Li2Si7O15 [Aem2] by r2SCAN+rVV10 → calculated band gap E_g 6.01 eV
HgZnGeSe4 [I-4] by r2SCAN+rVV10 → calculated band gap E_g 1.11 eV
CuLaGeTe₂Se [#63] by HSE06 hybrid DFT → calculated band gap E_g 0.94 eV
Tl2BaO4 [Pnma] by HSE06 hybrid DFT → calculated band gap E_g 1.34 eV
Si₃H₆S [#1] by HSE06 hybrid DFT → calculated band gap E_g 3.18 eV
Nb₂KCsO₆ [#160] by DD-r2SCANH with spin-orbit coupling → calculated band gap E_g 4.94 eV
Hg2SiTe4 [I-4] by DD-r2SCANH with spin-orbit coupling → calculated band gap E_g 1.03 eV
CsSnCO₃F [#8] by GW (G0W0 from r2SCAN) → calculated band gap E_g 5.88 eV